First-principles data

optB88-vdW on rev-vdW-DF2 geometries gives an ordered monolayer of the alcohol C10H5F17O (R-OH → RO* + ½ H2, R = 1H,1H,2H,2H-perfluorodecyl) on unmodified RuAl (110) surface (2-molecule cell, 3.19 molecules/nm²) (remark: not checked against measurements; r2SCAN+rVV10's magnetism here may be an artefact; noisy by about 0.05 eV) a work function Φ of the uncoated substrate of 4.92 eV.
r2SCAN+rVV10 gives the reaction Si-N + HCl → Si-Cl + H-N of one molecule with one Si-N bond in Si4O5N2 glass (transition state (‡), representative 1.73 Å Si–N bond, Si with 2 O and 2 N, departing N with 3 Si at 123° and 125° to the bond) (remark: a learned potential made the glass; the attacked bond doesn't fully break; a higher saddle may lie on the way) a Si···N separation of the attacked centre and the leaving atom of 1.90 Å, a Si–Cl_mol distance at the attacked Si of 2.62 Å, a distance between the attacking molecule's chlorine and the transferring hydrogen of 1.61 Å and a distance of the transferred hydrogen atom from the leaving nitrogen atom of 1.19 Å.